Formula  Case  Functional  Remark  Standard deviation over sites of the formation energy (charge 0) [eV]  Standard deviation over sites of the formation energy (charge -1) [eV]  Standard deviation over sites of the formation energy (charge -2) [eV]
interstitial O in amorphous InGaZnO4 (cooled at 270 K/ps)  Fermi level at the conduction band minimum, against ½O2  HSE06 (relaxed in HSE06)  a learned potential made the glass; not checked against measurements, and a related check on crystals missed  0.21  0.35  0.37